Simulation summary

Calculations on Pt(C₂H₅)F₅(ads) → PtF₅(ads) + C₂H₅(ads) on Pt(111) with harmonic transition-state theory on rev-vdW-DF2 (remark: this method missed its lab check on barriers; only an estimate, as no saddle converged) yield a log10 k_fwd (s⁻¹) at 200 °C of -5.4, a log10 k_fwd (s⁻¹) at 300 °C of -2.3, a log10 k_fwd (s⁻¹) at 400 °C of -0.1 and a common logarithm of the rate constant of the back reaction in s⁻¹ per site, at 300 °C and unit coverages of -1.5.
With harmonic transition-state theory on RPBE//rev-vdW-DF2, we obtain for CHNH₂(ads) → CNH₂(ads) + H(ads) on CoSi₂(110) with mixed Co/Si termination a log10 k_fwd (s⁻¹) at 200 °C of 5.3, a log10 k_fwd (s⁻¹) at 300 °C of 6.8, a log10 k_fwd (s⁻¹) at 400 °C of 7.9 and a common logarithm of the rate constant of the back reaction in s⁻¹ per site, at 300 °C and unit coverages of 8.8.
With harmonic transition-state theory on rev-vdW-DF2, we obtain for NO* dissociation to N* and O* on the Al/Ru-terminated RuAl(110) surface (remark: this method missed its lab check on barriers) a log10 k_fwd (s⁻¹) at 200 °C of 10.1, a log10 k_fwd (s⁻¹) at 300 °C of 10.5, a log10 k_fwd (s⁻¹) at 400 °C of 10.7 and a common logarithm of the rate constant of the back reaction in s⁻¹ per site, at 300 °C and unit coverages of -7.9.
With harmonic transition-state theory on rev-vdW-DF2, we obtain for the dissociation of Al(CH₃)₃* into Al(CH₃)₂* and CH₃* on the Mo(321) surface precovered with CH₃ at 7.2 nm⁻² (1.11 nm² cell) (remark: this method missed its lab check on clean surfaces' barriers; it may split as it lands; the saddle has no imaginary mode on a rigid slab; the layer rearranges into a higher form than its reference, and a lower one may exist; the search may have missed a lower arrangement of the layer; may be too fast, as any rise to the separated fragments isn't counted) a log10 k_fwd (s⁻¹) at 200 °C of 1.1, a log10 k_fwd (s⁻¹) at 300 °C of 2.6 and a log10 k_fwd (s⁻¹) at 400 °C of 3.6.
Calculations on NH₃* decomposition to NH₂* and H* on the (211) face of rhodium carrying 1.7 acetylacetonate groups per square nanometer (1.78 nm² cell, acac: acetylacetonate) with harmonic transition-state theory on RPBE//rev-vdW-DF2 yield a log10 k_fwd (s⁻¹) at 200 °C of 1.9, a log10 k_fwd (s⁻¹) at 300 °C of 3.9, a log10 k_fwd (s⁻¹) at 400 °C of 5.2 and a common logarithm of the rate constant of the back reaction in s⁻¹ per site, at 300 °C and unit coverages of 2.2.
With harmonic transition-state theory on optB88-vdW//rev-vdW-DF2, we obtain for the reaction Zn(C2H5)2* → Zn(C2H5)* + C2H5* on Ir(111) precovered with 2.5 Me-amd per nm² (1.61 nm² cell, Me-amd: N,N'-dimethylacetamidinate) (remark: the same calculation in rev-vdW-DF2 missed its lab check on clean surfaces' barriers; an adsorbed state may be short-lived; the saddle is mainly another motion than the bond's breaking; may be too fast, as any rise to the separated fragments isn't counted) a log10 k_fwd (s⁻¹) at 200 °C of 11.8, a log10 k_fwd (s⁻¹) at 300 °C of 11.9 and a log10 k_fwd (s⁻¹) at 400 °C of 12.0.
Calculations on the reaction Me-amd* → CH3NC(CH3)NCH2* + H* on Ru(10-15) precovered with 3.0 O per nm² (1.35 nm² cell, Me-amd: N,N'-dimethylacetamidinate) with harmonic transition-state theory on RPBE//rev-vdW-DF2 yield a log10 k_fwd (s⁻¹) at 200 °C of 7.3, a log10 k_fwd (s⁻¹) at 300 °C of 8.1, a log10 k_fwd (s⁻¹) at 400 °C of 8.7 and a common logarithm of the rate constant of the back reaction in s⁻¹ per site, at 300 °C and unit coverages of 13.1.
With harmonic transition-state theory on RPBE//rev-vdW-DF2, we obtain for MoF₃* → MoF₂* + F* on the Mo/Si-terminated (110) surface of tetragonal MoSi₂ a log10 k_fwd (s⁻¹) at 200 °C of 4.7, a log10 k_fwd (s⁻¹) at 300 °C of 6.1, a log10 k_fwd (s⁻¹) at 400 °C of 7.0 and a common logarithm of the rate constant of the back reaction in s⁻¹ per site, at 300 °C and unit coverages of 7.7.
Calculations on the reaction Al(N(CH3)2)(hfac)* → Al(hfac)* + N(CH3)2* on Al/Cu-terminated η2-CuAl(001) (axes b < c < a) (hfac: hexafluoroacetylacetonate) with harmonic transition-state theory on rev-vdW-DF2 (remark: this method missed its lab check on barriers; the saddle has no imaginary mode on a rigid slab) yield a log10 k_fwd (s⁻¹) at 200 °C of 1.9, a log10 k_fwd (s⁻¹) at 300 °C of 3.9, a log10 k_fwd (s⁻¹) at 400 °C of 5.4 and a common logarithm of the rate constant of the back reaction in s⁻¹ per site, at 300 °C and unit coverages of 8.7.
With harmonic transition-state theory on RPBE//rev-vdW-DF2, we obtain for the Hf(HCl)(NH)Cl* fragmentation step giving Hf(NH)Cl* + HCl* on a HfN(100) slab with an Hf/N mixed termination (remark: freeing the products takes more than this barrier; a reactant or product has no intact minimum; further bonds break past the saddle) a log10 k_fwd (s⁻¹) at 200 °C of 11.7, a log10 k_fwd (s⁻¹) at 300 °C of 11.8 and a log10 k_fwd (s⁻¹) at 400 °C of 11.9.
Calculations on the reaction Al(CH₃CH(CH₂)CH₃)2(Cp)* → Al(CH₃CH(CH₂)CH₃)(Cp)* + CH₃CH(CH₂)CH₃* on Al-terminated Ni₂Al₃(10-11) with harmonic transition-state theory on optB88-vdW//rev-vdW-DF2 (remark: the same calculation in rev-vdW-DF2 missed its lab check on barriers; an adsorbate's ring lies on the surface, and has nearly left its metal) yield a log10 k_fwd (s⁻¹) at 200 °C of 6.8, a log10 k_fwd (s⁻¹) at 300 °C of 7.7 and a log10 k_fwd (s⁻¹) at 400 °C of 8.4.
Calculations on the reaction Ni(Cp)* → Ni(cyclo[CCHCHCHCH])* + H* on Al-terminated NiAl(100) with harmonic transition-state theory on RPBE//rev-vdW-DF2 yield a log10 k_fwd (s⁻¹) at 200 °C of -2.8, a log10 k_fwd (s⁻¹) at 300 °C of -0.1, a log10 k_fwd (s⁻¹) at 400 °C of 1.8 and a common logarithm of the rate constant of the back reaction in s⁻¹ per site, at 300 °C and unit coverages of 3.2.
Calculations on adsorbed P(CH₃)₃ splitting into adsorbed P(CH₃)₂ and CH₃ on θ-CuAl₂(101) (Al/Cu-terminated) with harmonic transition-state theory on optB88-vdW//rev-vdW-DF2 (remark: the same calculation in rev-vdW-DF2 missed its lab check on barriers) yield a log10 k_fwd (s⁻¹) at 200 °C of -6.0, a log10 k_fwd (s⁻¹) at 300 °C of -2.7, a log10 k_fwd (s⁻¹) at 400 °C of -0.4, a common logarithm of the rate constant of the back reaction in s⁻¹ per site, at 300 °C and unit coverages of -5.0 and a log10 of the probability of reaction per surface impingement from the gas at 300 °C of -9.2.
Calculations on the surface step SiCH₃* → CH₃* + Si* on the Ni termination of δ-Ni₂Si(100) (cell axes b < a < c) covered beforehand with 2.9 PF₃ per nm² (1.05 nm² cell) with harmonic transition-state theory on optB88-vdW//rev-vdW-DF2 (remark: the same calculation in rev-vdW-DF2 missed its lab check on clean surfaces' barriers) yield a log10 k_fwd (s⁻¹) at 200 °C of 0.9, a log10 k_fwd (s⁻¹) at 300 °C of 3.1, a log10 k_fwd (s⁻¹) at 400 °C of 4.6 and a common logarithm of the rate constant of the back reaction in s⁻¹ per site, at 300 °C and unit coverages of 6.8.
With harmonic transition-state theory on optB88-vdW//rev-vdW-DF2, we obtain for the reaction Ti(N(CH3)2)3(Cp)* → Ti(cyclo[CCHCHCHCH])(N(CH3)2)3* + H* on Si-terminated C54-TiSi2(111) (remark: the same calculation in rev-vdW-DF2 missed its lab check on barriers) a log10 k_fwd (s⁻¹) at 200 °C of 1.5, a log10 k_fwd (s⁻¹) at 300 °C of 3.5, a log10 k_fwd (s⁻¹) at 400 °C of 4.8 and a log10 of the probability of reaction per surface impingement from the gas at 300 °C of -5.6.